Simulation summary

We ran r2SCAN+rVV10 on SiMe3(NMe2) adsorbed on bare TiN(111), ending in Ti (coverage 1.08 per nm², intact) (remark: the slab's magnetism is unchecked; the slab's magnetism is probably much exaggerated; at best metastable, as a reacted form is lower in r2SCAN+rVV10) and found that its shortest interfacial C-Ti bond, adsorbate C to substrate Ti is 2.61 Å, its shortest interfacial N-Ti bond, adsorbate N to substrate Ti is 2.42 Å, its shortest interfacial H-Ti bond, adsorbate H to substrate Ti is 2.19 Å, its largest-magnitude change in Si-N bond length on adsorption (signed) is 0.071 Å, its largest-magnitude change in C-N bond length on adsorption (signed) is 0.034 Å and its largest-magnitude change in C-H bond length on adsorption (signed) is 0.030 Å.

When CO adsorbed on bare Ti(0001) (coverage 0.84 per nm², intact) is calculated with vdW-DF2, the shortest interfacial C-Ti bond, adsorbate C to substrate Ti is 1.99 Å.

We ran rev-vdW-DF2 on CHCHCHCHC/γ-TiAl(110) (Al-terminated) and found that its nearest-neighbour C_ads–Ti_surf distance is 2.08 Å, its nearest-neighbour C_ads–Al_surf distance is 2.09 Å, its nearest-neighbour H_ads–Ti_surf distance is 1.90 Å, its maximum C-C bond length within the adsorbate is 1.45 Å and its longest C-H bond length in the adsorbate is 1.16 Å.

When CH3CC on the Si/Ti-terminated (0001) surface of Ti5Si3 is calculated with rev-vdW-DF2 (remark: the program warned about an electronic state), the nearest-neighbour C_ads–Ti_surf distance is 1.97 Å, the nearest-neighbour C_ads–Si_surf distance is 1.98 Å, the maximum C-C bond length within the adsorbate is 1.52 Å and the C–H bond length in the adsorbate is 1.10 Å.

We ran rev-vdW-DF2 on CH3CCH2 adsorbed on the silicon-terminated (021) face of the C49 polymorph of TiSi2 (a axis shortest, b axis longest) and found that its nearest-neighbour C_ads–Ti_surf distance is 2.53 Å, its nearest-neighbour C_ads–Si_surf distance is 1.89 Å, its longest C-H bond length in the adsorbate is 1.10 Å and its maximum C-C bond length within the adsorbate is 1.51 Å.

When MgCp2 adsorbed on hydroxylated anatase TiO2(001), with 4.7 terminal OH per nm² (coverage 0.78 per nm², intact) is calculated with r2SCAN+rVV10 (remark: partly dissociated, with a bond stretched by over 18%; the real surface's reconstruction is left out), the shortest interfacial C-Ti bond, adsorbate C to substrate Ti is 2.36 Å, the shortest interfacial Mg-O bond, adsorbate Mg to substrate O is 1.96 Å, the largest-magnitude change in Mg-C bond length on adsorption (signed) is 1.293 Å and the maximum change in C–C bond length upon adsorption is 0.042 Å.